First-principles data

We ran PBEsol (partly with r2SCAN force constants) + T-matrix and Boltzmann transport on Na at the Si position (NaSi) in 4H-SiC (polytype 4H, cubic (k) Si site, charge state -3, N_def = 1E20 cm^-3, carrier scattering of phonons omitted) (remark: the same calculation in r2SCAN missed its lab check on dopants that give free carriers; from a small supercell, whose images affect the defect strongly) and found that its avg. phonon-defect scattering rate (ΔM only, f = 2 THz) is 0.0027 ns⁻¹, its avg. phonon-defect scattering rate (ΔM only, f = 3 THz) is 0.014 ns⁻¹, its avg. phonon-defect scattering rate (ΔM only, f = 4 THz) is 0.046 ns⁻¹, its avg. phonon-defect scattering rate (ΔM only, f = 6 THz) is 0.28 ns⁻¹, its avg. phonon-defect scattering rate (ΔM only, f = 8 THz) is 1.7 ns⁻¹ and its avg. phonon-defect scattering rate (ΔM only, f = 12 THz) is 7.5 ns⁻¹.
When C at the O position (CO) in monoclinic Ga2O3 (threefold-coordinated O site with two tetrahedral Ga neighbors, neutral charge state, C relaxed off-center, defect concentration 1×10²⁰ cm⁻³) is calculated with r2SCAN + T-matrix and Boltzmann transport (remark: this method missed its lab check; the longest shear waves are probably too slow), the avg. phonon-defect scattering rate (ΔM only, f = 1 THz) is 0.00024 ns⁻¹.
When Ba on C's site in C (space group Fd-3m) (neutral, 1e20 defects/cm³) is calculated with HSE06 (partly with r2SCAN force constants) + T-matrix and Boltzmann transport (remark: the same calculation in r2SCAN missed its lab check; from a small supercell, whose images affect the defect strongly), the avg. phonon-defect scattering rate (ΔM only, f = 4 THz) is 9.0 ns⁻¹, the avg. phonon-defect scattering rate (ΔM only, f = 6 THz) is 220 ns⁻¹, the avg. phonon-defect scattering rate (ΔM only, f = 8 THz) is 740 ns⁻¹, the avg. phonon-defect scattering rate (ΔM only, f = 12 THz) is 96 ns⁻¹, the avg. phonon-defect scattering rate (ΔM only, f = 16 THz) is 59 ns⁻¹ and the avg. phonon-defect scattering rate (ΔM only, f = 24 THz) is 75 ns⁻¹.
When Ta on Ga's site in ZnInGaO4 (space group R3m) (ordered model, charge +2, no free-carrier scattering, 1e20 defects/cm³) is calculated with r2SCAN + T-matrix and Boltzmann transport (remark: this method missed its lab check on dopants that give free carriers; the real, disordered material conducts heat much less well), the avg. phonon-defect scattering rate (ΔM only, f = 0.5 THz) is 0.015 ns⁻¹, the avg. phonon-defect scattering rate (ΔM only, f = 1 THz) is 0.26 ns⁻¹, the avg. phonon-defect scattering rate (ΔM only, f = 1.5 THz) is 1.7 ns⁻¹, the avg. phonon-defect scattering rate (ΔM only, f = 2 THz) is 6.7 ns⁻¹, the avg. phonon-defect scattering rate (ΔM only, f = 3 THz) is 15 ns⁻¹ and the avg. phonon-defect scattering rate (ΔM only, f = 4 THz) is 45 ns⁻¹.
When Pd at the Al position (PdAl) in AlN (neutral defect with 3 unpaired electrons, concentration 1 × 10²⁰ cm⁻³) is calculated with r2SCAN + T-matrix and Boltzmann transport (remark: this method missed its lab check; leaves out scattering by the defect's spin or reorientation), the avg. phonon-defect scattering rate (ΔM only, f = 2 THz) is 1.3 ns⁻¹, the avg. phonon-defect scattering rate (ΔM only, f = 3 THz) is 11 ns⁻¹, the avg. phonon-defect scattering rate (ΔM only, f = 4 THz) is 83 ns⁻¹, the avg. phonon-defect scattering rate (ΔM only, f = 6 THz) is 170 ns⁻¹, the avg. phonon-defect scattering rate (ΔM only, f = 8 THz) is 59 ns⁻¹ and the avg. phonon-defect scattering rate (ΔM only, f = 12 THz) is 67 ns⁻¹.